We ran PBEsol on the band of the bend of NH bonded to three Al (mixed with the bend of OH bonded to Al and Mo; the 2nd highest in wavenumber of 3 such; 2 modes per cell) at the reacting site after the step O-H* + MoO2Cl2 → O-MoO2Cl* + HCl on saturated AlN(10-10) with one Al–OH bond per topmost Al and one N–H bond per topmost N (cell area 0.9 nm²) (remark: the product may have lower forms) and found that its harmonic wavenumber (intensity-weighted mean) is 926 cm-1. When the recoil ejection of Al from the surface of clean Al(110) (out-of-plane outward kick to Al, recoil energy 5.462 eV, surface bonds 11 Al-Al, 1.28 Å below the highest atom, 0.90 nm² cell, T 0 K, one MD run) is calculated with r²SCAN molecular dynamics, the kinetic energy of the Al along the normal (at 65.33 fs) is 2.93 eV, the kinetic energy of the Al along the normal (at 75.57 fs) is 2.37 eV, the kinetic energy of the Al along the normal (at 89.58 fs) is 1.71 eV, the kinetic energy of the Al along the normal (at 106.39 fs) is 1.12 eV and the kinetic energy of the Al along the normal (at 123.64 fs) is 0.74 eV. When a single adatom of Zn at a step of type A (square microfacet) on Ni(111) is calculated with transition-state theory on RPBE (remark: the same calculation in r2SCAN+rVV10 missed its lab check on barriers; the prefactor is assumed, and may be tenfold off), the rate per path of descending the step by exchange (25 °C) is 150 s⁻¹, the rate per path of descending the step by exchange (100 °C) is 15000 s⁻¹, the rate per path of descending the step by exchange (250 °C) is 3e+06 s⁻¹ and the rate per path of descending the step by exchange (400 °C) is 5.5e+07 s⁻¹. We ran r²SCAN-D4//ωB97X-D3(BJ) on the gas-phase insertion of Rh(acac) into H2S to form RhH(acac)(SH) (acac: acetylacetonate) (remark: the same calculation in ωB97M-V missed its lab check on activation energies; a ground state's spin is unsure; part of the path wasn't followed, so the barrier may be higher) and found that its transition-state enthalpy at 298 K (relative to the separated reactants, triplet path) is -127.6 kJ/mol.